{"compound": "TlDy₄In₃Se₈", "space_group": "P6̄m2, #187", "system": "Hᵢ", "method": "a hydrogen-like model (on r2SCAN+rVV10's band mass)", "remark": "a hydrogen-like estimate; 4f levels left out", "depth ΔE of the deepest defect level from the closer of Ec and Ev [eV]": 0.01, "acceptor transition level relative to the valence band maximum [eV]": 0.01}
{"compound": "Li₄YbZn", "space_group": "P6̄m2, #187", "method": "r2SCAN", "net spin moment [μB per atom]": 0.00}
{"compound": "Pt₂Si₃", "space_group": "P6₃/mmc, #194", "system": "(101̄0) surface plane, slab: large", "method": "BEEF-vdW, on RPBE's structures", "energy of adsorption Ead of hydrogen at the BEEF-vdW level [eV]": -0.55, "BEEF-vdW-computed energy of adsorption for CO [eV]": -0.58, "BEEF-vdW adsorption energy of H relative to that of CO [eV]": 0.03}
{"compound": "SiAsS", "space_group": "Pnna", "method": "HSE06+D3", "net spin moment [μB per atom]": 0.00}
{"compound": "TlAlTiGeO₆", "space_group": "C2, #5", "method": "r2SCAN", "bulk modulus B [GPa]": 14}
{"compound": "Sr₃CdSn₁₂O₁₆", "space_group": "P3, #143", "method": "HSE06", "net spin moment [μB per atom]": 0.00}
{"compound": "Cu₂BeSiTe₄", "space_group": "I4̄, #82", "method": "HSE06 with spin-orbit coupling", "HSE06 direct–fundamental gap difference including SOC [eV]": 0.33, "decrease in the HSE06 bandgap on including SOC [eV]": 0.20}
{"compound": "Zn₄Po₃Se", "space_group": "I4̄2m, #121", "system": "(110) surface plane", "method": "r2SCAN", "γ_surf [J m⁻²]": 0.26}
{"compound": "Na₈Ba₃SrMg₄(PO₄)₈", "space_group": "P3̄, #147", "method": "PBEsol", "ΔEf [eV per atom]": -2.64}
{"compound": "La₃Al₅O₁₂", "space_group": "Ia3̄d, #230", "method": "r2SCAN", "modulus of rigidity (G) [GPa]": 95, "modulus of elasticity [GPa]": 240}
{"compound": "In2Ti2O7", "space_group": "Fd-3m", "method": "r2SCAN", "modulus of rigidity (G) [GPa]": 66, "modulus of elasticity [GPa]": 180}
{"compound": "CaBiO(PO₄)", "space_group": "P2₁/c, #14", "method": "HSE06", "calculated band gap [eV]": 5.39}
{"compound": "Pt₂SnO₆", "space_group": "P3̄1m, #162", "method": "r2SCAN+rVV10", "bulk modulus B [GPa]": 85}
{"compound": "Mg2Sc2Te5", "space_group": "P63/mmc", "method": "r2SCAN+rVV10", "ΔEf [eV per atom]": -1.21}
{"compound": "Mg₂Sn₅Se₁₂", "space_group": "P2/m, #10", "method": "r2SCAN", "cell volume per atom [Å³ per atom]": 26.7}
{"compound": "SrNi₂Pt₃", "space_group": "P6/mmm, #191", "system": "elements: metals", "method": "r2SCAN", "lowest energy change on exchanging the positions of two dissimilar atoms [eV]": 0.67}